First-principles data

Crystal; Symmetry; Case; Functional; Remark; Isotropic hyperfine parameter a(⁹³Nb) [MHz]; Anisotropic hyperfine constant b of ⁹³Nb (A∥ = a + 2b) [MHz]
rutile SnO2; P42/mnm; Nb on Sn's site next to Zn on Sn's site, charge 0, spin 1/2, about Cs symmetry, nucleus: Nb with 6 O at 1.84 to 2.10 Å, part of the defect, 4.91 Å from the atom with the most spin; r²SCAN on HSE06 geometries; "transition-metal guests' couplings missed their lab check; in a test radical the isotropic part was over 25% off the all-electron value"; -0.24; 0.13